Calculations on a neutral vacant Sb site in ZnLaSbO (#129) (32-atom cell, from the pure elements) with DFT-r2SCAN (remark: doubtful) yield an E_f of 1.93 eV. With DFT-PBE, we obtain for a (010) slab of Ga2InN3 (#44) (15.0 Å film) a theoretical min. direct gap of 0.762 eV. With DFT-PBEsol, we obtain for a neutral vacant Cr site in MoCrN2 (#25) (32-atom cell) a D(E) averaged from about 0.4 eV below to about 0.4 eV above EF of 0.544 states/eV per atom, a net spin magnetization integrated over the cell of 0.003 Bohr magnetons, a highest spin moment of any atom of 0.002 Bohr magnetons and a spin polarization near EF of 0.50 %. Calculations on the (001) surface of Ni3Al4 (C2/m) (9.1 Å film) with DFT (LDA) yield a work function of 4.51 eV. Calculations on Cu2ZrSc (#123) with MACE-MPA-0 (machine-learned potential) yield a formation energy per atom of -0.19 eV per atom. With PET-OMAD-S (machine-learned potential), we obtain for Ga7AsP3Sb3 (#146) a single-crystal elastic constant C44 of 31.64 GPa, a highest phonon frequency at q = 0 for the cell used in the calculation of 348.1 cm^-1, a ΔE_mix vs. R3 Ga7As4Sb3 and R3 Ga7P4Sb3 of 0.885 meV/atom, a νH of 0.256, an estimated Vickers hardness (empirical correlation) of 5.452 GPa and a polycrystalline P-wave velocity of 4.639 km s⁻¹. Calculations on a (001) film of PbSe (about 9 Å thick) with SCAN yield an ionization energy of 4.53 eV. Calculations on a (0001) slab of phenacite-type Ge3N4 (4.6 Å film) with DFT (LDA) yield an ionization energy of 6.23 eV. With DFT-PBE, we obtain for AgLi3Cl3Br (#107) a wavenumber of the lowest-lying optical phonon at the Brillouin zone centre (negative if imaginary) of 44.37 cm^-1. Experiment gives bulk LaPd2As2 (ThCr2Si2 type, collapsed tetragonal, I4/mmm) a band gap of 0 eV (a metal, no gap). With r²SCAN+SOC, we obtain for the (100) surface of LaPd2As2 (I4/mmm) (10.6 Å film) a theoretical E_gap of 0.00 eV. With DFT-PBEsol, we obtain for a neutral O vacancy (next to 2 Li and 1 Ta) in Li2TaNbO6 (Amm2) (30-atom cell, from the pure elements) (remark: doubtful: it includes the strain energy of another functional's geometry) an E_f of 5.67 eV. With DFT-PBE, we obtain for the (10-11) surface of Nb2WMo2 (R-3m) (11.3 Å film) a work function of 3.38 eV. Calculations on Na substituting for K in KNO3 (R3m) (1 in 7) with DFT-PBEsol (remark: doubtful: it includes the strain energy of another functional's geometry) yield an energy of substitution of 0.54 eV. Calculations on the (100) surface of CaPd2Ge2 (I4/mmm) (4.3 Å film) with DFT-PBEsol yield a D(E) averaged from about 0.2 eV below to about 0.2 eV above EF of 0.717 states/eV per atom. Calculations on B3 TiC with WC yield a theoretical widest gap in the density of states around EF of 0.361 eV and a theoretical ε(lowest unoccupied) − ε(highest occupied) of 0.361 eV. With DFT-PBE, we obtain for a neutral Ge vacancy (site 6 of 6) in Ge6Si (C2/m) (56-atom cell, Si-rich) (remark: doubtful) an E_f of 2.10 eV.